First-principles data

LAK on r2SCAN geometries run on non-crystalline In–Ga–Zn oxide with [In]:[Ga]:[Zn] = 2:1:1, O atom (bonded to 3 In and 1 Ga; 3.09 Å from the defect) at interstitial H (charge +1; as a hydroxyl; nearest metals In at 2.6 Å, In at 2.7 Å, In at 2.7 Å, Zn at 2.8 Å and Ga at 3.2 Å) (remark: such values missed their lab check; a learned potential made the glass) finished: oxygen-17 quadrupolar coupling C_Q = 3.36 MHz
transition-state theory on optB88-vdW//r2SCAN+rVV10 (no better than guessing on published processes) run on bare TiN(100) compared with a-Si3N4 terminated by 4.3 NH2 and 4.3 NH groups per nm², initial uptake of RuO4 after the inhibitor trimethoxy(propyl)silane (100 Pa; a layer with a one-molecule gap in each cell wherever it stays), under 10 Pa of precursor (remark: r2SCAN+rVV10 missed its lab check on sticking probabilities; first steps on ideal surfaces, not a film's selectivity; one patch of a glass that a learned potential made; the slab has a lower form; this approach missed its lab check on selectivity) finished: orders of magnitude in uptake-rate ratio, TiN(100) over Si3N4, at 150 °C = 7.9, orders of magnitude in uptake-rate ratio, TiN(100) over Si3N4, at 250 °C = 7.3
optB88-vdW//rev-vdW-DF2 run on reaction Rh(C2H4)2(acac)* + H* → Rh(C2H4)2* + Hacac* on Rh(111), Hacac: acetylacetone (enol), acac: acetylacetonate (remark: this method puts whole depositions too far uphill) finished: ΔrE for separately adsorbed species = 0.18 eV
ωB97M-V//ωB97X-D3(BJ) run on gas-phase dissociation InMe2(OAc)⁻ (rearranged) → InMe2 + OAc⁻ (remark: not checked against measurements) finished: dissociation energy at 0 K = 1.64 eV
RPBE ΔSCF on r2SCAN+rVV10 geometries run on O/TiN(111) (1 ML in bulk-continuation N sites, 1/3 of the O present as OH), N atom (in NH3, which has no bond to the surface; bonded to 3 H; accepting an H bond from O) of reacted NH2 (turned into NH3 (with H from the slab, with no bond to the surface)), surface coverage 1.08 nm⁻² (remark: its lab check passed, but had no case like this; an idealized termination; other products may be lower; a charge-transfer final state, so the main line may lie higher) finished: N 1s XPS peak position on a Fermi-referenced binding-energy scale calibrated with one measured line = 400.65 eV, EB(N 1s) − EB(substrate N 1s) = 3.43 eV
r2SCAN on HSE06 geometries run on rutile titanium(IV) oxide (P4_2/mnm), F_O center, charge 0, spin 1/2, about Cs symmetry, nucleus: O with 3 Ti at 1.88 to 2.02 Å, 2.02 Å from the atom with the most spin finished: Voronoi spin population of the atom = 0.012 electrons
B2GP-PLYP-D3(BJ)//ωB97X-D3(BJ) run on gas-phase dissociative electron attachment e⁻ + LaEtCl2 → LaCl2⁻ + C2H5 (remark: not checked against measurements) finished: thermochemical threshold Eth(0 K) = 1.39 eV
ωB97M-V//ωB97X-D3(BJ) run on the gas-phase dissociative ionization e⁻ + Si(vinyl)Cl2 → SiCl2⁺ + C2H3 + 2 e⁻ (remark: not checked against measurements) finished: thermochemical threshold Eth(0 K) = 11.86 eV